Q: What does r2SCAN+rVV10 give for a-H₃₃Si₆₇ (1.836 g/cm3) (remark: a learned potential made the glass; the alloy has partly unmixed; this method failed its lab check; its conductivities tend to be low)?
A: The harmonic (Allen-Feldman) thermal conductivity at 100 K is 0.289 W/(m·K), the harmonic (Allen-Feldman) thermal conductivity at 150 K is 0.369 W/(m·K), the harmonic (Allen-Feldman) thermal conductivity at 200 K is 0.418 W/(m·K), the harmonic (Allen-Feldman) thermal conductivity at 250 K is 0.448 W/(m·K), the harmonic (Allen-Feldman) thermal conductivity at 400 K is 0.491 W/(m·K) and the harmonic (Allen-Feldman) thermal conductivity at 500 K is 0.503 W/(m·K).

Q: What does r2SCAN+rVV10 give for amorphous Si78Al22 oxynitride with 55% N (remark: a learned potential made the glass; this method failed its lab check; its conductivities tend to be low)?
A: The harmonic (Allen-Feldman) thermal conductivity at 100 K is 0.474 W/(m·K), the harmonic (Allen-Feldman) thermal conductivity at 150 K is 0.744 W/(m·K), the harmonic (Allen-Feldman) thermal conductivity at 200 K is 0.949 W/(m·K), the harmonic (Allen-Feldman) thermal conductivity at 250 K is 1.10 W/(m·K), the harmonic (Allen-Feldman) thermal conductivity at 400 K is 1.37 W/(m·K) and the harmonic (Allen-Feldman) thermal conductivity at 500 K is 1.47 W/(m·K).

Q: What does r2SCAN+rVV10 give for amorphous GeO₂-doped SiO₂ (6 mol% GeO₂) (remark: a learned potential made the glass; the cells have voids; this method failed its lab check; its conductivities tend to be low)?
A: The harmonic (Allen-Feldman) thermal conductivity at 100 K is 0.460 W/(m·K), the harmonic (Allen-Feldman) thermal conductivity at 150 K is 0.632 W/(m·K), the harmonic (Allen-Feldman) thermal conductivity at 200 K is 0.749 W/(m·K), the harmonic (Allen-Feldman) thermal conductivity at 250 K is 0.834 W/(m·K), the harmonic (Allen-Feldman) thermal conductivity at 400 K is 0.986 W/(m·K) and the harmonic (Allen-Feldman) thermal conductivity at 500 K is 1.04 W/(m·K).

Q: What does r2SCAN+rVV10 give for amorphous Si90Al10 oxide (remark: a learned potential made the glass; this method failed its lab check; its conductivities tend to be low)?
A: The harmonic (Allen-Feldman) thermal conductivity at 100 K is 0.455 W/(m·K), the harmonic (Allen-Feldman) thermal conductivity at 150 K is 0.639 W/(m·K), the harmonic (Allen-Feldman) thermal conductivity at 200 K is 0.768 W/(m·K), the harmonic (Allen-Feldman) thermal conductivity at 250 K is 0.862 W/(m·K), the harmonic (Allen-Feldman) thermal conductivity at 400 K is 1.03 W/(m·K) and the harmonic (Allen-Feldman) thermal conductivity at 500 K is 1.10 W/(m·K).

Q: What does r2SCAN+rVV10 give for a-SrO-Al₂O₃-SiO₂ (molar ratio 44.3:19.8:35.9) (remark: a learned potential made the glass; this method failed its lab check; its conductivities tend to be low)?
A: The harmonic (Allen-Feldman) thermal conductivity at 600 K is 0.781 W/(m·K).

Q: What does r2SCAN+rVV10 give for a-TiO₂-Nb₂O₅-HfO₂ (molar ratio 67.5:25:7.5) (remark: a learned potential made the glass; this method failed its lab check; its conductivities tend to be low)?
A: The harmonic (Allen-Feldman) thermal conductivity at 100 K is 0.469 W/(m·K), the harmonic (Allen-Feldman) thermal conductivity at 150 K is 0.667 W/(m·K), the harmonic (Allen-Feldman) thermal conductivity at 200 K is 0.811 W/(m·K), the harmonic (Allen-Feldman) thermal conductivity at 250 K is 0.914 W/(m·K), the harmonic (Allen-Feldman) thermal conductivity at 400 K is 1.08 W/(m·K) and the harmonic (Allen-Feldman) thermal conductivity at 500 K is 1.14 W/(m·K).

Task: estimate the r2SCAN+rVV10 result for a-SnO₂-SiO₂-WO₃ (molar ratio 50:30:20) (remark: a learned potential made the glass; this method failed its lab check; its conductivities tend to be low).
Answer: harmonic (Allen-Feldman) thermal conductivity at 100 K 0.310 W/(m·K), harmonic (Allen-Feldman) thermal conductivity at 150 K 0.395 W/(m·K), harmonic (Allen-Feldman) thermal conductivity at 200 K 0.449 W/(m·K), harmonic (Allen-Feldman) thermal conductivity at 250 K 0.487 W/(m·K), harmonic (Allen-Feldman) thermal conductivity at 400 K 0.555 W/(m·K) and harmonic (Allen-Feldman) thermal conductivity at 500 K 0.578 W/(m·K)

Q: What does r2SCAN+rVV10 give for amorphous Ge35Sb8Se57 (remark: a learned potential made the glass; this method failed its lab check; its conductivities tend to be low)?
A: The harmonic (Allen-Feldman) thermal conductivity at 600 K is 0.171 W/(m·K).